DFT results

[r²SCAN] Pd4Tb2AsP3 (#99): ΔE_f = -0.99 eV/atom
[r²SCAN] potassium tetrafluoroaluminate (#189): ΔE_f = -3.63 eV/atom
[r²SCAN] SnK2I4 (#12): ΔE_f = -1.19 eV/atom
[r2SCAN+rVV10] SnHgBa (#194): ΔE_f = -0.72 eV/atom
[r²SCAN] PdLi2As (#225): ΔE_f = -0.53 eV/atom
[r2SCAN+rVV10] SiO2 (I-42d): ΔE_f = -3.04 eV/atom; vs observed: SiO2 (phase not stated): formation enthalpy -910.9 kJ/mol (298 K)
[r2SCAN+rVV10] LiGaTeCl2 (Pmn21): ΔE_f = -1.32 eV/atom
[r2SCAN+rVV10] PbCsClF2 (#8): ΔE_f = -2.41 eV/atom